First-principles data

According to r²SCAN, YRh$_2$GeSi (space group #129) has a shear modulus μ of 55.6 GPa, a Young's modulus of 150 GPa, a lateral contraction ratio ν of 0.35, a D$_{calc}$ of 7.77 g/cm³, a bulk modulus of elasticity of 162 GPa and a universal anisotropy index A^U of 0.12.
At the r²SCAN level, Sc$_3$Pt$_2$Sn$_3$ (space group #189) shows a shear modulus μ of 47.9 GPa, a Young's modulus of 124 GPa, a lateral contraction ratio ν of 0.30, a D$_{calc}$ of 8.97 g/cm³, a bulk modulus of elasticity of 101 GPa and a universal anisotropy index A^U of 0.44.
At the r²SCAN+rVV10 level, C$_{23}$H$_{34}$O$_3$ (space group #1) shows a shear modulus μ of 4.3 GPa, a Young's modulus of 11.6 GPa, a lateral contraction ratio ν of 0.36, a D$_{calc}$ of 1.27 g/cm³, a bulk modulus of elasticity of 12.4 GPa and a universal anisotropy index A^U of 3.5.
In experiments on Ca2Cu(OH)4(B(OH)4)2 (henmilite, P-1), the density is 2.53 g/cm³. According to r²SCAN, henmilite Ca2Cu[B(OH)4]2(OH)4 (space group P-1) has a shear modulus μ of 27.6 GPa, a Young's modulus of 69.1 GPa, a lateral contraction ratio ν of 0.25, a D$_{calc}$ of 2.57 g/cm³, a bulk modulus of elasticity of 45.8 GPa and a universal anisotropy index A^U of 0.29.